## LuAgSe<sub>2</sub> (P2<sub>1</sub>2<sub>1</sub>2<sub>1</sub>, #19), +1.2% uniaxial strain parallel to [100]
r2SCAN results
longest Se bond length in the first coordination shell: 2.837 Å

## ZrVS<sub>2</sub>Se<sub>2</sub> (Pm, #6), -1% uniaxial strain parallel to [001]
PBE+D3(BJ) results
longest Se bond length in the first coordination shell: 2.669 Å
mean ε<sub>trans</sub>: 0.218 %

## CsGaOSe (Pmm2), at 1.5 GPa
PBEsol results
longest Se bond length in the first coordination shell: 2.405 Å
volume change: -3.327 %

## Cd4S3Se (C2/m), -1.5% biaxial strain in the (001) plane
r2SCAN results
longest Se bond length in the first coordination shell: 2.819 Å
strain along the (001) plane normal: 1.301 %

## Ge8Se3Te5 (Cm), +1.5% biaxial strain in the (001) plane
r2SCAN results
longest Se bond length in the first coordination shell: 3.347 Å
strain along the (001) plane normal: -1.212 %

## TlGaSeTe (Fmmm, #69), +0.8% uniaxial strain parallel to [100]
PBEsol results
longest Se bond length in the first coordination shell: 2.459 Å
mean ε<sub>trans</sub>: -0.220 %

## Ti3Se2O4 (C2), -1.5% biaxial strain in the (001) plane
PBE results
longest Se bond length in the first coordination shell: 2.418 Å
strain along the (001) plane normal: 1.486 %

## selenium disulfide (C2, #5), under biaxial strain of +1% in the (010) plane
PBE+D3(BJ) results
longest Se bond length in the first coordination shell: 2.418 Å
strain along the (010) plane normal: -1.248 %